formula	case	theory	remark	enthalpy at 298 K relative to the separated reactants [kJ/mol]
the reactant complex of the gas-phase protolysis InCl3 + HI → InCl2I + HCl	singlet	PW6B95-D3(BJ)//ωB97X-D3(BJ)	not checked against measurements	-31.3
reactant-side complex (MoOF4 + Si(OH)(OSiH3)3 → MoO(OH)F3 + SiF(OSiH3)3, gas phase)	singlet; second reactant: a molecular model of a lone silanol; surface modeled: silica	r2SCAN-D4//ωB97X-D3(BJ)	not checked against measurements	-72.7
the product complex of the gas-phase ligand exchange GaF3 + AlH3 → GaHF2 + AlH2F	singlet	PBE0-D3(BJ)//ωB97X-D3(BJ)	not checked against measurements	-312.5
an intermediate of the gas-phase ligand exchange MoCp(CO)2(NO) + AlCl3 → MoCl(CO)2(NO) + AlCpCl2	singlet, with both the old and the new bonds	PW6B95-D3(BJ)//ωB97X-D3(BJ)	not checked against measurements	-30.3
intermediate in the insertion reaction MoO2I2 + SiF2 → MoO2(SiF2I)I in the gas phase	singlet, with both the reactant and the product bonds	PW6B95-D3(BJ)//ωB97X-D3(BJ)	not checked against measurements	-75.3
product complex (PC) for the abstraction TaI5(g) + H(g) → TaI4(g) + HI(g)	S = 1/2	PW6B95-D3(BJ)//ωB97X-D3(BJ)	not checked against measurements; strong spin-orbit coupling is left out	-118.3
product complex for the gas-phase protonolysis reaction TiCl4 + N2H4 → Ti(NH2NH)Cl3 + HCl	spin singlet	ωB97M-V//ωB97X-D3(BJ)	not checked against measurements	-17.9
reactant-side complex (gas-phase ligand exchange, InF3 + SiH2Cl2 → InClF2 + SiH2ClF)	spin singlet	PBE0-D3(BJ)//ωB97X-D3(BJ)	not checked against measurements	-56.8
reactant complex of the gas-phase reaction Hf(CH3O)(MeCp)2(CH3) + cyclo[OSiH2OSiH2] → Hf(OSiH2OSiH2OCH3)(MeCp)2(CH3)	singlet; second reactant: a molecular model of a siloxane ring of two Si; surface modeled: silica	PW6B95-D3(BJ)//ωB97X-D3(BJ)	not checked against measurements	-46.6
the reactant complex of the gas-phase ligand exchange MoH2Cp2 + AlCl3 → MoH2CpCl + AlCpCl2	singlet	ωB97M-V//ωB97X-D3(BJ)	not checked against measurements	-145.0
reactant-side complex along the gas-phase abstraction path from RhCl(PF3)2 + CH3 to Rh(PF3)2 + CH3Cl	S = 1/2	PW6B95-D3(BJ)//ωB97X-D3(BJ)	not checked against measurements	-108.4
product complex (PC) for the abstraction PtCl2(CO)2(g) + H(g) → PtCl(CO)2(g) + HCl(g)	S = 1/2	PBE0-D3(BJ)//ωB97X-D3(BJ)	not checked against measurements; strong spin-orbit coupling is left out	-118.1
reactant-side complex (gas-phase ligand exchange, MoF5 + SiH2Cl2 → MoClF4 + SiH2ClF)	S = 1/2	ωB97M-V//ωB97X-D3(BJ)	not checked against measurements	-32.1
the product complex of the gas-phase abstraction Rh(acac)3 + OH → Rh(CH3C(O)CHC(CH2)O)(acac)2 + H2O	doublet; acac: acetylacetonate	ωB97M-V//ωB97X-D3(BJ)	not checked against measurements	-123.5
product complex (PC) for the abstraction TiCl4(g) + H(g) → TiCl3(g) + HCl(g)	S = 1/2	PW6B95-D3(BJ)//ωB97X-D3(BJ)	not checked against measurements	-100.2
product complex for the gas-phase protonolysis reaction SiCl(CH3)3 + N2H4 → Si(CH3)3(NHNH2) + HCl	spin singlet	r2SCAN-D4//ωB97X-D3(BJ)	not checked against measurements	6.9
the product complex of the gas-phase ligand exchange Ir(acac)(CO)2 + BH3 → IrH(CO)2 + BH2OC(CH3)(CHC(CH3)(O))	singlet; acac: acetylacetonate	PW6B95-D3(BJ)//ωB97X-D3(BJ)	not checked against measurements	-115.0
gas-phase IrCl3 + SiH3 abstraction product complex before separation into IrCl2 and SiH3Cl	on the quartet potential energy surface	PW6B95-D3(BJ)//ωB97X-D3(BJ)	not checked against measurements; strong spin-orbit coupling is left out	-223.4
the reactant complex of the gas-phase reaction MoO2Br2 + Si(OH)(NH2)3 → MoO(OSi(NH2)3)(OH)Br2	singlet; second reactant: a molecular model of a silanol on nitride; surface modeled: silicon nitride	ωB97M-V//ωB97X-D3(BJ)	not checked against measurements	-79.6
the reactant complex of the gas-phase insertion AlH(CH3)2 + SiH2 → Al(SiH3)(CH3)2	singlet	PW6B95-D3(BJ)//ωB97X-D3(BJ)	not checked against measurements	-151.9
gas-phase RuF5 + SiCl3 abstraction product complex before separation into RuF4 and SiCl3F	quintet	PBE0-D3(BJ)//ωB97X-D3(BJ)	not checked against measurements	-404.6
intermediate of the gas-phase ligand exchange Ti(N(CH3)2)2Cl2 + AlH3 → TiH(N(CH3)2)Cl2 + AlH2(N(CH3)2)	singlet, with both the reactant and the product bonds	PW6B95-D3(BJ)//ωB97X-D3(BJ)	not checked against measurements	-135.6
intermediate species in the vapor-phase ligand exchange of IrF6 with SiH(CH3)3 producing IrHF5 and SiF(CH3)3	quartet, whose only reacting bonds are the old Ir-F and the new Si-F	ωB97M-V//ωB97X-D3(BJ)	not checked against measurements; strong spin-orbit coupling is left out	-110.6
product complex for the gas-phase protonolysis reaction Rh(CH2CHCH2)3 + HI → Rh(CH2CHCH2)2I + CH3CHCH2	spin singlet	PBE0-D3(BJ)//ωB97X-D3(BJ)	not checked against measurements	-135.3
reactant-side complex along the gas-phase abstraction path from AlCl3 + SiH3 to AlCl2 + SiH3Cl	S = 1/2	r2SCAN-D4//ωB97X-D3(BJ)	not checked against measurements	-49.0
intermediate formed when H2 oxidatively adds to Ru(CH2CHCH2)2 in the gas phase to afford RuH2(CH2CHCH2)2	singlet, with both the reactant and the product bonds	PBE0-D3(BJ)//ωB97X-D3(BJ)	not checked against measurements	-68.6
reactant complex for the gas-phase reaction of Si(CH3)3(OCH3) with Si(OH)2(OSiH3)2 to give Si(CH3)3(OSi(OH)(OSiH3)2) and CH3OH	singlet; second reactant: a molecular model of a geminal silanol; surface modeled: silica	r2SCAN-D4//ωB97X-D3(BJ)	not checked against measurements	-42.8
the product complex of the gas-phase ligand exchange NbF5 + Al(CH3)2Cl → NbClF4 + Al(CH3)2F	singlet	ωB97M-V//ωB97X-D3(BJ)	not checked against measurements	-130.1
product complex for the gas-phase protonolysis reaction Co(CH2CHCH2)(CO)3 + HCOOH → Co(HCOO)(CO)3 + CH3CHCH2	spin singlet	PW6B95-D3(BJ)//ωB97X-D3(BJ)	not checked against measurements	-32.5
MoCl5···Si(NH2)4 reactant complex leading to Mo(NHSi(NH2)3)Cl4 and HCl in the gas phase	doublet; second reactant: a molecular model of an amino group; surface modeled: silicon nitride	PW6B95-D3(BJ)//ωB97X-D3(BJ)	not checked against measurements	-114.3
product complex (PC) for the abstraction AlF3(g) + H(g) → AlF2(g) + HF(g)	S = 1/2	PBE0-D3(BJ)//ωB97X-D3(BJ)	not checked against measurements	31.7
reactant complex of the gas-phase abstraction Ru(PhEt)(chd) + CH3 → Ru(cyclo[C(CH2CH2)CHCHCHCHCH])(chd) + CH4	doublet; PhEt: ethylbenzene, chd: 1,3-cyclohexadiene	ωB97M-V//ωB97X-D3(BJ)	not checked against measurements	-3.5